Computed values

We ran GGA-PBE on Sn2GeSiO8 in C2 and found that its conduction-band effective mass is 0.49 m0.

When La3Y3Ta2O14 in Pm is calculated with GGA-PBEsol (remark: doubtful), the conduction-band effective mass is 1.56 m0.

When WMoSe4 in C2/m is calculated with r²SCAN+D3(BJ) (remark: doubtful), the conduction-band effective mass is 0.57 m0.

We ran r²SCAN+D3(BJ) on a nanosheet of 3R-molybdenum diselenide (thickness of 4 layers) (remark: doubtful) and found that its conduction-band effective mass is 0.69 m0.